Q: What does PBEsol give for hexagonal niobium diboride (NbB2) [P6/mmm, #191] (at 16 GPa)?
A: The volume is 8.7 Å³/atom.

Task: estimate the PBE result for α-sodium disulfide [P-62m, #189].
Answer: calculated band gap 0.89 eV

Task: estimate the SevenNet-l3i5 (machine-learned potential) result for CdSc2Te4 [I-4] (remark: without LO-TO splitting).
Answer: top optical phonon 231 cm-1

Q: What does PBE+D3(BJ) give for orthorhombic Cd3Sn5O8 [Imm2, #44]?
A: The energy of formation is -1.12 eV/atom.

Task: estimate the PET-MAD-S 1.6+D3(BJ) (machine-learned potential) result for InS [R3m] (on the lattice of InSe).
Answer: lowest optical phonon at the zone centre (negative if imaginary) 40.55 cm⁻¹

Q: What does PBEsol give for monoclinic Sn3GeSi2N8 [Pm, #6]?
A: The mean electron mass is 0.23 m_e.

Task: estimate the PET-OMat-S (machine-learned potential) result for orthorhombic Sr2HgP2 [Ibam, #72].
Answer: bulk modulus 46 GPa

Q: What does PBEsol give for BaSrZr2O6 [Fm-3m]?
A: The volume is 14.4 Å³/atom.